{"formula": "ZrBa4O6", "sg": "#139", "case": "(0 0 1) surface", "xc": "the study of adsorption in HSE06+D4 (starting from r2SCAN's structures)", "F adsorption energy (HSE06+D4) [eV]": 0.41}
{"formula": "Zn2CaF6", "sg": "#162", "xc": "r2SCAN+U, scaled to measurement", "r2SCAN+U-derived photon energy of Mn(II) emission [eV]": 2.00}